Relaxed structures from a DFT study of O on N's site next to a vacancy of B in BN (P63/mmc); at the measured lattice

They can include metastable forms, forms that only their symmetry keeps from distorting, and reference structures, such as a clean host or a free molecule. Many lattices were held, and may come from another functional. Learned potentials proposed many of the starting structures, and made any amorphous part.

A supercell with the defect (47 B, 47 N and 1 O atoms, charge -2), relaxed in r2SCAN:
95
Lattice="7.512 0 6.661 -7.512 0 6.661 0 -8.6741 -6.661" pbc="T T T"
B 0.002 -7.195 -5.073
N -0.001 -2.909 -2.04
B -3.76 -7.946 -1.669
B 3.758 -7.949 -1.664
B -0.002 -5.78 -1.706
B 2.499 -5.778 -1.685
N -1.252 -5.057 -1.722
N 1.249 -5.058 -1.732
B -1.254 -7.951 -1.62
B 1.25 -7.958 -1.591
N -2.503 -7.222 -1.639
N -0.001 -7.228 -1.636
N 2.501 -7.225 -1.639
B -2.509 -5.771 -1.64
N -6.261 -7.939 1.641
N 6.261 -7.94 1.63
B 2.494 -7.234 1.636
B 4.997 -7.238 1.635
N -4.999 -5.788 1.632
N 2.498 -5.782 1.638
N 4.997 -5.793 1.636
B -3.747 -5.061 1.64
N -3.748 -3.617 1.648
B -1.257 -0.716 1.648
N -3.745 -7.961 1.719
N 3.745 -7.964 1.655
N -1.247 -7.95 1.697
N 1.251 -7.948 1.669
B -4.998 -7.226 1.678
B -2.492 -7.234 1.682
B 0.003 -7.225 1.686
N -2.495 -5.785 1.671
N 0.001 -5.775 1.657
B -1.249 -5.055 1.675
B 1.251 -5.054 1.656
B 3.748 -5.062 1.656
N -1.25 -3.609 1.691
N 1.249 -3.607 1.664
N 3.746 -3.615 1.689
B -2.509 -2.891 1.682
B -0.001 -2.884 1.676
B 2.501 -2.886 1.689
N -2.514 -1.442 1.652
N 0 -1.437 1.668
N 2.514 -1.441 1.696
B 1.256 -0.712 1.665
B -1.25 -7.963 4.848
B -6.28 -3.604 4.786
B 6.274 -3.601 4.802
N -5.009 -2.889 4.836
B -5.02 -1.433 4.832
B 1.255 -7.964 4.856
N 0.002 -7.225 4.886
N 5.008 -2.886 4.872
B 5.02 -1.431 4.856
N -2.503 -7.223 4.981
N 2.505 -7.225 4.986
B -2.498 -5.776 5.031
N -3.757 -5.055 4.99
B -3.762 -3.604 4.954
N -2.507 -2.886 5.05
B -2.508 -1.441 5.044
N -3.756 -0.717 4.978
N 3.759 -0.715 5.003
B 0.016 -5.783 5.099
B 2.487 -5.775 5.126
N -1.251 -5.056 5.123
N 3.755 -5.052 5.102
B 3.75 -3.591 5.09
N -1.255 -0.719 5.079
B -1.238 -3.598 5.186
B -0.004 -1.462 5.209
B 2.511 -1.454 5.154
N 1.251 -0.72 5.165
N 1.248 -5.078 5.276
N 2.525 -2.874 5.278
N -0.017 -2.879 5.361
B 1.264 -3.614 5.794
N 1.427 -3.7 7.447
B 1.294 -5.03 7.959
B 2.491 -2.927 8.03
N 0.003 -5.742 8.145
B -1.27 -5.043 8.24
O -1.347 -3.672 8.32
N 2.461 -1.475 8.314
B 3.72 -0.746 8.313
B -2.494 -2.918 8.406
B -3.724 -0.738 8.408
N -2.464 -1.467 8.501
B 1.218 -0.725 8.601
B -1.199 -0.711 8.682
N 0.02 -1.267 9.183
B 0.006 -1.437 10.84
N -1.268 -0.71 11.343
N 1.273 -0.712 11.35

A supercell with the defect (47 B, 47 N and 1 O atoms, charge -2), relaxed in HSE06:
95
Lattice="7.512 0 6.661 -7.512 0 6.661 0 -8.6741 -6.661" pbc="T T T"
B -0.002 -7.197 -5.08
N 0.003 -2.908 -2.041
B -3.757 -7.945 -1.67
B 3.761 -7.948 -1.665
B 0 -5.779 -1.706
B 2.502 -5.777 -1.686
N -1.249 -5.056 -1.722
N 1.252 -5.057 -1.734
B -1.251 -7.951 -1.62
B 1.253 -7.957 -1.591
N -2.5 -7.221 -1.639
N 0.002 -7.227 -1.635
N 2.504 -7.224 -1.64
B -2.506 -5.77 -1.64
N -6.265 -7.941 1.635
N 6.258 -7.941 1.625
B 2.491 -7.234 1.643
B 4.993 -7.241 1.633
N -5.001 -5.791 1.615
N 2.495 -5.783 1.644
N 4.992 -5.796 1.633
B -3.75 -5.062 1.627
N -3.749 -3.618 1.635
N -2.516 -1.443 1.647
B -1.26 -0.717 1.643
N -3.748 -7.963 1.719
N 3.741 -7.965 1.655
N -1.252 -7.949 1.715
N 1.249 -7.947 1.684
B -5.002 -7.229 1.669
B -2.496 -7.234 1.688
B 0 -7.226 1.702
N -2.499 -5.785 1.668
N -0.002 -5.776 1.666
B -1.252 -5.056 1.676
B 1.247 -5.055 1.662
B 3.744 -5.063 1.658
N -1.253 -3.61 1.687
N 1.245 -3.609 1.667
N 3.74 -3.617 1.693
B -2.51 -2.892 1.674
B -0.004 -2.885 1.675
B 2.496 -2.887 1.693
N -0.003 -1.438 1.665
N 2.51 -1.442 1.698
B 1.253 -0.714 1.662
B -1.248 -7.962 4.847
B -6.277 -3.603 4.786
B 6.278 -3.6 4.803
N -5.006 -2.888 4.836
B -5.017 -1.432 4.83
B 1.259 -7.963 4.855
N 0.005 -7.225 4.889
N 5.011 -2.885 4.875
B 5.023 -1.43 4.856
N -2.501 -7.221 4.979
N 2.509 -7.224 4.986
B -2.495 -5.775 5.03
N -3.755 -5.054 4.989
B -3.76 -3.603 4.953
N -2.504 -2.885 5.048
B -2.505 -1.44 5.042
N -3.753 -0.716 4.975
N 3.762 -0.714 5.004
B 0.019 -5.783 5.102
B 2.49 -5.774 5.128
N -1.248 -5.055 5.123
N 3.758 -5.051 5.102
B 3.754 -3.589 5.093
N -1.252 -0.718 5.08
B -1.234 -3.597 5.186
B -0.001 -1.461 5.208
B 2.515 -1.453 5.156
N 1.254 -0.719 5.164
N 1.251 -5.078 5.281
N 2.529 -2.872 5.283
N -0.014 -2.878 5.362
B 1.268 -3.614 5.802
N 1.429 -3.702 7.438
B 1.293 -5.036 7.945
B 2.493 -2.926 8.021
N 0 -5.743 8.136
B -1.277 -5.046 8.236
O -1.359 -3.678 8.322
N 2.458 -1.476 8.314
B 3.717 -0.747 8.311
B -2.501 -2.92 8.411
B -3.728 -0.739 8.412
N -2.468 -1.468 8.511
B 1.218 -0.723 8.611
B -1.206 -0.709 8.698
N 0.018 -1.264 9.193
B 0.008 -1.435 10.833
N -1.266 -0.709 11.341
N 1.277 -0.711 11.346

A supercell with the defect (47 B, 47 N and 1 O atoms, charge -2), relaxed in PBEsol:
95
Lattice="7.512 0 6.661 -7.512 0 6.661 0 -8.6741 -6.661" pbc="T T T"
B 0.005 -7.194 -5.08
N -0.005 -2.91 -2.056
B 3.754 -7.952 -1.666
B -3.765 -7.947 -1.668
B -0.006 -5.781 -1.702
B 2.496 -5.78 -1.684
N -1.256 -5.057 -1.721
N 1.246 -5.059 -1.733
B -1.258 -7.953 -1.611
B 1.246 -7.96 -1.58
N -2.507 -7.224 -1.631
N -0.004 -7.229 -1.626
N 2.498 -7.227 -1.634
B -2.513 -5.772 -1.632
N 3.748 -7.962 1.648
N -6.259 -7.938 1.642
N 6.265 -7.938 1.624
B 2.497 -7.233 1.625
B 5.001 -7.236 1.627
N -4.998 -5.786 1.637
N 2.502 -5.781 1.628
N 5.002 -5.79 1.626
B -3.745 -5.059 1.645
B 3.753 -5.06 1.648
B -1.254 -0.714 1.648
N -3.744 -7.959 1.731
N -1.245 -7.95 1.694
N 1.253 -7.949 1.659
B -4.997 -7.225 1.685
B -2.49 -7.233 1.685
B 0.005 -7.224 1.68
N -2.493 -5.783 1.673
N 0.004 -5.775 1.654
B -1.246 -5.054 1.676
B 1.254 -5.053 1.65
N -3.747 -3.615 1.655
N -1.248 -3.607 1.696
N 1.253 -3.606 1.664
N 3.751 -3.613 1.689
B -2.506 -2.889 1.689
B 0.002 -2.883 1.68
B 2.505 -2.885 1.692
N -2.511 -1.44 1.653
N 0.003 -1.436 1.672
N 2.516 -1.439 1.704
B 1.259 -0.711 1.67
B -1.253 -7.965 4.832
B 1.251 -7.965 4.843
B -6.283 -3.607 4.776
B 6.269 -3.603 4.793
N -5.012 -2.892 4.822
B -5.024 -1.435 4.817
B 5.016 -1.434 4.84
N -0.001 -7.225 4.875
B -3.765 -3.607 4.949
N 5.001 -2.889 4.862
N -2.506 -7.227 4.975
N 2.5 -7.226 4.987
B -2.501 -5.779 5.033
N -3.76 -5.058 4.989
B -2.512 -1.443 5.044
N -3.761 -0.719 4.972
N 3.756 -0.718 5
B 0.012 -5.785 5.108
B 2.483 -5.777 5.141
N -1.255 -5.058 5.132
N 3.751 -5.054 5.117
B 3.746 -3.593 5.098
N -2.509 -2.888 5.05
N -1.258 -0.722 5.087
B -1.241 -3.6 5.195
B -0.008 -1.463 5.221
B 2.508 -1.456 5.164
N 1.248 -0.722 5.18
N 1.243 -5.078 5.298
N 2.52 -2.877 5.293
N -0.02 -2.881 5.376
B 1.259 -3.614 5.816
N 1.43 -3.697 7.442
B 1.298 -5.033 7.952
B 2.496 -2.924 8.03
N 0.007 -5.741 8.131
B -1.265 -5.038 8.227
O -1.333 -3.664 8.316
N 2.463 -1.473 8.312
B 3.724 -0.743 8.31
B -2.488 -2.915 8.412
B -3.722 -0.736 8.421
N -2.462 -1.464 8.516
B 1.223 -0.723 8.598
B -1.2 -0.707 8.689
N 0.024 -1.267 9.184
B 0.004 -1.441 10.815
N -1.27 -0.714 11.318
N 1.268 -0.715 11.331

A supercell with the defect (47 B, 47 N and 1 O atoms, charge -2), relaxed in RPBE:
95
Lattice="7.512 0 6.661 -7.512 0 6.661 0 -8.6741 -6.661" pbc="T T T"
B 0.005 -7.193 -5.07
N -0.004 -2.91 -2.044
B 3.755 -7.952 -1.664
B -3.765 -7.947 -1.665
B -0.006 -5.781 -1.707
B 2.496 -5.78 -1.686
N -1.255 -5.058 -1.72
N 1.246 -5.059 -1.732
B -1.258 -7.953 -1.622
B 1.247 -7.96 -1.594
N -2.507 -7.224 -1.638
N -0.004 -7.229 -1.64
N 2.498 -7.227 -1.641
B -2.513 -5.772 -1.638
N 1.253 -7.951 1.647
N -6.259 -7.937 1.644
N 6.265 -7.938 1.63
B 2.497 -7.234 1.626
B 5.001 -7.235 1.638
N 2.502 -5.782 1.635
N 5.004 -5.788 1.642
B -1.254 -0.714 1.646
N -3.743 -7.959 1.722
N -1.244 -7.954 1.672
N 3.748 -7.962 1.654
B -4.997 -7.223 1.689
B -2.489 -7.234 1.676
B 0.006 -7.226 1.668
N -4.999 -5.783 1.658
N -2.493 -5.784 1.676
N 0.004 -5.775 1.65
B -3.746 -5.059 1.66
B -1.246 -5.054 1.678
B 1.254 -5.053 1.654
B 3.753 -5.06 1.658
N -3.75 -3.615 1.672
N -1.248 -3.608 1.7
N 1.253 -3.606 1.667
N 3.753 -3.613 1.689
B -2.508 -2.889 1.694
B 0.002 -2.883 1.678
B 2.506 -2.885 1.69
N -2.511 -1.441 1.653
N 0.003 -1.436 1.664
N 2.517 -1.439 1.694
B 1.26 -0.711 1.663
B -1.253 -7.965 4.844
B -6.283 -3.606 4.785
B 6.27 -3.603 4.801
N -5.012 -2.891 4.836
B -5.025 -1.435 4.835
B 1.251 -7.965 4.853
N -0.001 -7.224 4.878
N 5.003 -2.889 4.869
B 5.017 -1.433 4.853
N -2.505 -7.226 4.983
N 2.5 -7.226 4.987
B -2.5 -5.778 5.03
N -3.76 -5.057 4.989
B -3.765 -3.606 4.954
N -2.509 -2.888 5.047
B -2.512 -1.442 5.045
N -3.761 -0.719 4.986
N 3.756 -0.718 5.003
B 0.013 -5.783 5.097
B 2.483 -5.775 5.128
N -1.254 -5.057 5.12
N 3.752 -5.054 5.105
B 3.746 -3.593 5.09
N -1.258 -0.721 5.076
B -1.241 -3.6 5.184
B -0.007 -1.463 5.208
B 2.508 -1.456 5.154
N 1.248 -0.722 5.164
N 1.244 -5.075 5.278
N 2.519 -2.877 5.277
N -0.019 -2.88 5.364
B 1.26 -3.614 5.802
N 1.422 -3.694 7.447
B 1.297 -5.027 7.967
B 2.492 -2.926 8.037
N 0.008 -5.739 8.149
B -1.263 -5.037 8.242
O -1.324 -3.659 8.319
N 2.462 -1.474 8.314
B 3.722 -0.744 8.312
B -2.486 -2.915 8.406
B -3.721 -0.736 8.406
N -2.46 -1.464 8.498
B 1.22 -0.726 8.594
B -1.196 -0.711 8.675
N 0.023 -1.275 9.181
B 0.003 -1.44 10.831
N -1.268 -0.714 11.339
N 1.266 -0.716 11.351
